Simulation summary

compound; space group; case; method; result
(110)-oriented Sr2SeS surface; P4/mmm, #123; 12.4 Å slab; DFT (r2SCAN); computed energy band gap 2.84 eV
(001)-oriented PtZrSi surface; Pnma, #62; 15.2 Å slab; DFT (PBE); specific surface energy 2.32 J/m^2